Calculated properties

We ran LC-ωPBE-D3(BJ)/SMD//B3LYP-D4 with no outer waters on the displacement of one H2O from [Zn(NO3)2(H2O)4] by NO3⁻ to yield [Zn(NO3)3(H2O)3]⁻ in water (ligand, in any protonation state: nitrate) (remark: the same calculation in ωB97M-V/SMD missed its lab check; the method's mean absolute error on like measurements is 10.4 log units) and found that its log10 of the association constant at 25 °C is -0.8.
When an O atom (bonded to 1 In and 2 Ga; 3.69 Å from the defect) at interstitial H (charge +1; as a hydroxyl; nearest metals In at 2.4 Å, Zn at 2.6 Å, In at 2.6 Å, In at 2.9 Å and Ga at 3.0 Å) in amorphous oxide with a metal composition of In:Ga:Zn = 3:1:1 is calculated with LAK on r2SCAN geometries (remark: such values missed their lab check; a learned potential made the glass; the sign means little, as η is near 1), the ¹⁷O quadrupole coupling C_Q (eQV_zz/h) is -4.40 MHz.